{"formula": "YFe2BSi", "sg": "I4mm", "case": "neutral silicon-on-boron antisite (SiB), 25-atom cell", "xc": "HSE", "density of states N(E) averaged over approximately E_F ± 0.4 eV [states/eV per atom]": 0.391, "spin polarization P close to the Fermi level [%]": -13.43, "total magnetization of the cell [μ_B]": 26.71, "maximum spin magnetic moment on a single atom [μ_B]": 2.939}
{"formula": "Rb2N3I", "sg": "P4/mbm", "case": "arsenic substituting for nitrogen (AsN) (5-fold site), 1 in 12", "xc": "r2SCAN0", "theoretical width of the largest electronic gap close to E_F [eV]": 4.367, "theoretical energy of the lowest unoccupied state relative to the highest occupied state [eV]": 4.367}
{"formula": "Mn2FePdNi8", "sg": "Amm2", "xc": "HSE", "remark": "doubtful: the cells may be in different spin or electronic states, so their differences needn't come from the stated change", "density of states N(E) averaged over approximately E_F ± 0.4 eV [states/eV per atom]": 0.227, "spin polarization P close to the Fermi level [%]": -0.88, "maximum spin magnetic moment on a single atom [μ_B]": 3.996}
{"formula": "dilithium oxide (Li2O)", "sg": "Fm-3m", "case": "(311) face, 18.0 Å film", "measured": "bulk Li2O (Fm-3m): band gap 8.0 eV (single crystal)", "xc": "HSE", "theoretical bandgap energy [eV]": 4.0}
{"formula": "MgSnS2", "sg": "Pmmm", "case": "neutral missing sulfur atom (VS) (next to 6 Mg), 24-atom cell", "xc": "GGA-PBEsol", "density of states N(E) averaged over approximately E_F ± 0.4 eV [states/eV per atom]": 0.098}
{"formula": "columbium (Nb)", "sg": "P63/mmc", "case": "substitutional vanadium (16-fold site), 1 in 36", "xc": "GGA-PBEsol", "density of states N(E) averaged over approximately E_F ± 0.4 eV [states/eV per atom]": 0.867}
{"formula": "HgFeC4N4S4", "sg": "I-4", "case": "boron substituting for carbon (BC), 12.5% B", "xc": "r2SCAN+rVV10", "total magnetization of the cell [μ_B]": 9, "maximum spin magnetic moment on a single atom [μ_B]": 3.629}
{"formula": "(110) IrGe2 surface", "sg": "Fm-3m", "case": "12.5 Å film", "xc": "r2SCAN+SOC", "remark": "doubtful", "density of states N(E) averaged over approximately E_F ± 0.2 eV [states/eV per atom]": 0.376}